Simulation summary

Mn12Ge5 in R32 by r2SCAN -> shear modulus G 40.7 GPa, elastic modulus (E) 103 GPa, Poisson's ratio ν 0.26, D_calc 6.78 g/cc, K 71.0 GPa, universal anisotropy index A^U 0.35
WRh3 in Pmmn, #59 by r2SCAN -> ε1 at 633 nm 14, imaginary part of the dielectric function at 633 nm 41
C14H15IO4S in P-1, #2 by r2SCAN+rVV10 -> effective mass of electrons 5.40 m₀
MgZr2Al3 in R-3m by r2SCAN -> average atomic basin volume of magnesium from Bader analysis 5.6 Å³, average atomic basin volume of zirconium from Bader analysis 19.4 Å³, average atomic basin volume of aluminum from Bader analysis 22.2 Å³
C12H8Br2S in Pc by r2SCAN+rVV10 shifted to the HSE06 gap -> real part of the refractive index at 589 nm with the electric field 25° off the a axis 1.63, refractive index nb at 589 nm 2.27, n (λ = 589 nm, E at 32° to c) 2.44
LiAuIn2Te4 in I-42m by HSE06 -> calculated smallest valence-to-conduction band separation at the same k-point 1.00 eV, calculated band gap with SOC 0.76 eV, calculated Eg^dir (with SOC) 0.76 eV
Dy2Ni2Sn in P4/mbm, #127 by r2SCAN -> absorptive part of the interband relative permittivity at 3 eV 12, absorptive part of the interband relative permittivity at 5 eV 6.9
C12H24B2F8Na5NdO21 in R32, #155 by r2SCAN+rVV10 (remark: 4f levels left out) -> E_hull 119 meV/atom, D_calc 2.17 g/cc
YPtGe2 in Cmcm, #63 by r2SCAN -> absorptive part of the interband relative permittivity at 3 eV 13, absorptive part of the interband relative permittivity at 5 eV 8.4
BaPt2Sb2 in C2/m, #12 by r2SCAN -> hyperbolic bandwidth 0.00 eV, mean imaginary part of the interband dielectric function from 800 to 2500 nm 27
NbMo8 in I4/mmm, #139 by r2SCAN -> average atomic basin volume of niobium from Bader analysis 14.4 Å³, average atomic basin volume of molybdenum from Bader analysis 16.1 Å³
CsMgUBr6 in P-31c by r2SCAN+U -> volume per atom 42 Å³ per atom